Calculated properties

SiHI2 adsorbed on Si-terminated MnP-type RhSi(011) (axes b < a < c) precovered with 12.6 Si per nm², 1.58 nm² cell / rev-vdW-DF2 (remark: the search may have missed a lower arrangement of the layer) / nearest-neighbor distance from adsorbate Si to surface Si 2.35 angstrom / intra-adsorbate I–Si bond length 2.48 angstrom / intra-adsorbate Si–H bond length 1.49 angstrom